Calculated properties

SrHN (space group Cmcm) by r2SCAN+D3(BJ) → ε(0) 11.6
Al2CoRh3Ni2 (space group Fmmm) by PET-OMat-S (machine-learned potential) (remark: doubtful: the cell and its end members may not have kept one structure) → ΔH_mix relative to AlCo2Ni (P4/mmm) and AlRh2Ni (P4/mmm) 21.98 meV per atom
PbCd2Se3 (space group Imm2) by rev-vdW-DF2 (remark: doubtful) → hole effective mass mh* harmonically averaged over directions 0.550 m₀
CaBi2ZrO6 (space group R3), at 4.5 GPa by r2SCAN+D3(BJ) → ε(0) 37.2
ordered Pb2SnSTe1.5Se0.5 (space group C2) by r²SCAN → volume 30.8 A^3/atom
ordered Hg0.5Zn0.5PbTe2 (space group C2/m) by r²SCAN → ΔEf -0.29 eV/atom
LiHfPtAl (space group F-43m) by PBEsol → volume 15.4 A^3/atom
Ca3MoO6 (space group R-3) by r²SCAN → ΔEf -2.94 eV/atom